Simulation summary

According to r2SCAN+rVV10, wurtzite AlN with Ga on 12.5% of the cation sites and Lu on 12.5% of the cation sites (stress-free, one quasi-random Al36Ga6Lu6N48 cell, uniform polarization reversal through the layered hexagonal structure) has a mean travel of the anions relative to the cations of 1.182 Å and an effective charge of an anion over its travel of -2.98 e. At the r2SCAN+rVV10 level, ferroelectric Pca21-phase ZrO2 with uncompensated V_O (3.12% of O sites) ((001) film, -2% biaxial strain, Zr32O62 supercell, uniform polarization reversal via the tetragonal phase) shows a mean travel of the anions relative to the cations of 0.640 Å and an effective charge of an anion over its travel of -2.05 e. According to r2SCAN+rVV10, polar orthorhombic ZrO2 (space group 29) with cation-site Y at 12.5% and compensating O vacancies on 3.12% of the O sublattice ((001) film, +2% biaxial strain, Zr28Y4O62 SQS cell, homogeneous polarization switching with polar and spacer layers interchanged) (remark: a more distorted form of the stress-free polar phase is lower) has a mean travel of the anions relative to the cations of 0.457 Å and an effective charge of an anion over its travel of -1.90 e. At the r2SCAN+rVV10 level, polar orthorhombic (Pca21) HfO2 with N on 3.12% of the anion sites and F on 3.12% of the anion sites (stress-free, Hf32O60N2F2 cell, uniform polarization reversal with oxygen crossing the cation planes, through Pbcm) shows a mean travel of the anions relative to the cations of 0.703 Å and an effective charge of an anion over its travel of -1.98 e. At the r2SCAN+rVV10 level, polar orthorhombic (Pca21) ZrO2 with Mg on 6.25% of the cation sites and W on 6.25% of the cation sites (stress-free, one Zr28Mg2W2O64 SQS, homogeneous ferroelectric reversal, oxygen shifting across the cation planes via the Pbcm phase) shows a mean travel of the anions relative to the cations of 0.717 Å and an effective charge of an anion over its travel of -2.00 e. According to r2SCAN+rVV10, ZrO2:Ti (Pca2₁, Ti on 12.5% of cation sites) ((001) film, -2% biaxial strain, Zr28Ti4O64 SQS cell, homogeneous polarization switching with polar and spacer layers interchanged) has a mean travel of the anions relative to the cations of 0.613 Å and an effective charge of an anion over its travel of -2.05 e. At the r2SCAN+rVV10 level, polar orthorhombic (Pca21) ZrO2 with Ge on 6.25% of the cation sites and Ti on 6.25% of the cation sites (stress-free, one quasi-random Zr28Ge2Ti2O64 cell, uniform polarization reversal with oxygen crossing the cation planes, through Pbcm) (remark: the polar phase is strongly distorted) shows a mean travel of the anions relative to the cations of 0.909 Å and an effective charge of an anion over its travel of -2.03 e. At the r2SCAN+rVV10 level, polar orthorhombic (Pca21) ZrO2 with Pr on 6.25% of the cation sites and compensating vacancies on 1.56% of the O sites (stress-free, one quasi-random Zr30Pr2O63 cell, uniform polarization reversal with the polar and spacer layers swapping roles) shows a mean travel of the anions relative to the cations of 0.513 Å and an effective charge of an anion over its travel of -1.97 e. According to r2SCAN+rVV10, polar orthorhombic Hf0.5Zr0.5O2 (space group 29) with cation-site Ba at 3.12% and compensating O vacancies on 1.56% of the O sublattice (film orientation (001), biaxial strain -1%, one Zr16Hf15BaO63 SQS, switching path: uniform, via tetragonal) has a mean travel of the anions relative to the cations of 0.523 Å and an effective charge of an anion over its travel of -2.01 e. According to r2SCAN+rVV10, polar orthorhombic (Pca21) HfO2 with uncompensated vacancies on 3.12% of the O sites ((111) film at 0% biaxial strain, Hf32O62 cell, uniform polarization reversal with oxygen crossing the cation planes, through Pbcm) has a mean travel of the anions relative to the cations of 0.692 Å and an effective charge of an anion over its travel of -2.05 e. At the r2SCAN+rVV10 level, polar orthorhombic HfO2 (space group 29) with cation-site In at 6.25% and compensating O vacancies on 1.56% of the O sublattice ((001) film, +2% biaxial strain, Hf30In2O63 SQS cell, homogeneous polarization switching via Pbcm with O crossing the cation planes) shows a mean travel of the anions relative to the cations of 0.730 Å and an effective charge of an anion over its travel of -2.09 e. According to r2SCAN+rVV10, zirconium-doped wurtzite AlN (6.25% of the cation sites) with 2.08% compensating cation vacancies ((0001) epitaxial film, biaxial strain of -2%, alloy modelled by one Al44Zr3N48 SQS, spatially uniform P reversal passing through hexagonal BN-like layers) has a mean travel of the anions relative to the cations of 1.202 Å and an effective charge of an anion over its travel of -2.94 e. At the r2SCAN+rVV10 level, polar orthorhombic Hf0.5Zr0.5O2 (space group 29) with cation-site Zn at 3.12% and compensating O vacancies on 1.56% of the O sublattice ((001) film, +2% biaxial strain, Zr16Hf15ZnO63 SQS cell, homogeneous polarization switching with polar and spacer layers interchanged) shows a mean travel of the anions relative to the cations of 0.498 Å and an effective charge of an anion over its travel of -1.88 e. At the r2SCAN+rVV10 level, cation–anion codoped Pca2₁ ZrO2 (Al on 3.12% of cation sites, Cl on 1.56% of anion sites) (stress-free, one Zr31AlO63Cl SQS, homogeneous ferroelectric reversal, oxygen shifting across the cation planes via the Pbcm phase) shows a mean travel of the anions relative to the cations of 0.746 Å and an effective charge of an anion over its travel of -1.99 e. According to r2SCAN+rVV10, polar orthorhombic (Pca2_1) Hf0.5Zr0.5O2, La on 3.12% of cation sites, Gd on 3.12% of cation sites, compensating O vacancies on 1.56% of O sites (cell relaxed to zero stress, single Hf15Zr15LaGdO63 SQS, all units switched together via the tetragonal structure) has a mean travel of the anions relative to the cations of 0.528 Å and an effective charge of an anion over its travel of -1.96 e. According to r2SCAN+rVV10, Zn and Hf co-doped wurtzite AlN (16.7% and 16.7% of cation sites, respectively) ((0001) epitaxial film, biaxial strain of -3%, alloy modelled by one Al32Zn8Hf8N48 SQS, spatially uniform P reversal passing through hexagonal BN-like layers) has a mean travel of the anions relative to the cations of 1.297 Å and an effective charge of an anion over its travel of -2.89 e. At the r2SCAN+rVV10 level, polar Pca2₁ ZrO2 with anion-site N at 3.12% and charge-compensating O vacancies at 1.56% of the O sites ((001) film, 0% biaxial strain, Zr32O61N2 supercell, uniform polarization reversal via the tetragonal phase) shows a mean travel of the anions relative to the cations of 0.534 Å and an effective charge of an anion over its travel of -1.98 e.